formula & symmetry & system & lab value & theory & result \\
\hline
yttrium copper germanide Y$_{3}$Cu$_{4}$Ge$_{4}$ & Immm, No. 71 & (011) surface & - & DFT (r2SCAN) & WF 3.75 eV \\
(11$\bar{1}$) Rb$_{3}$BP$_{2}$ surface & C2/c, No. 15 & - & - & r2SCAN+rVV10 & surface energy 0.29 J m-2 \\
lanthanum aluminum oxide La$_{4}$Al$_{6}$O$_{15}$ & C2/c, No. 15 & - & - & hybrid DFT (HSE06) & total magnetic moment per atom 0.00 Bohr magnetons per atom \\
barium niobium vanadium oxide Ba$_{2}$NbVO$_{6}$ & I4/mmm, No. 139 & element: V & - & PBEsol+U+V (U and V by linear response) & largest magnetic moment on any atom calculated with PBEsol+U+V 1.52 μ_B \\
L11 AgPd & R$\bar{3}$m, No. 166 & - & - & DFT (r2SCAN) & K$_{0}$ 142 GPa \\
titanium tin oxide Ti$_{4}$SnO$_{10}$ & P$\bar{1}$, No. 2 & - & - & DFT (r2SCAN) & total magnetic moment per atom 0.00 Bohr magnetons per atom \\
wurtzite GaN & P63mc & - & band gap 3.39 eV (2H, 300 K), band gap 3.39 eV (300 K) & hybrid DFT (HSE06) & calculated E$_{g}$^dir 3.20 eV; calculated band-gap energy (incl. SOC) 3.19 eV \\
barium nickel tin oxide Ba$_{24}$NiSn$_{7}$O$_{40}$ & I$\bar{4}$, No. 82 & - & - & DFT (r2SCAN) & volume per atom 18.9 Å³/atom \\
intermetallic HfTaMn & I4mm, No. 107 & - & - & DFT (r2SCAN) & volume per atom 16.5 Å³/atom \\
intermetallic NbRe & Cmmm, No. 65 & - & - & DFT (r2SCAN) & volume per atom 16.1 Å³/atom \\
scandium hafnium nitride ScHf$_{6}$N & C2/c, No. 15 & - & - & DFT (r2SCAN) & shear modulus G 72 GPa; tensile modulus 179 GPa \\
zincblende ZnPo & - & - & - & DFT (r2SCAN) & calculated VBM–CBM gap 0.13 eV \\